Simulation summary

monoclinic (P21/c) Hf0.5Zr0.5O2 with La on 6.25% of the cation sites and Ta on 6.25% of the cation sites (clamped to the polar phase's (001) plane at 0% biaxial strain, in its own lowest orientation, one quasi-random Hf14Zr14La2Ta2O64 cell) was studied in r²SCAN+rVV10, where its effective coordination number of Ta equals 6.5, its average length of bonds to Ta equals 2.044 Å, its effective coordination number of O equals 3.3 and its average length of bonds to O equals 2.134 Å.
anatase TiO2 with 2 Mg for Ti and 4 Ta for Ti in 12 formula units (lowest arrangement found, stress-free, space group P-1) was studied in r²SCAN+rVV10 (remark: not checked against measurements), where its effective coordination number of Ta equals 5.9, its maximum displacement d_max of Ta from its ideal site equals 0.06 Å, its mean Mg–X distance (X = bonded atom) equals 2.043 Å, its shortest Mg–ligand distance equals 2.004 Å, its effective coordination number of Mg equals 5.9 and its maximum displacement d_max of Mg from its ideal site equals 0.02 Å.
Within r²SCAN+rVV10, rutile-structured TiO2 with Ti-site co-substitution of 1 B and 1 Ta per 8-f.u. supercell (stress-free P1 structure, lowest-energy arrangement identified) (remark: not checked against measurements) is found to have an effective coordination number of Ta of 5.9, a maximum displacement d_max of Ta from its ideal site of 0.06 Å, a mean B–X distance (X = bonded atom) of 1.391 Å, a shortest B–ligand distance of 1.375 Å, an effective coordination number of B of 3 and a maximum displacement d_max of B from its ideal site of 1.15 Å.
the perovskite polymorph of KTaO3 ((001) film at 0% biaxial strain, space group Pm-3m) was studied in r²SCAN+rVV10 (remark: not checked against measurements), where its effective coordination number of Ta equals 6, its maximum displacement d_max of Ta from its ideal site equals 0.00 Å and its maximum displacement d_max of O from its ideal site equals 0.00 Å.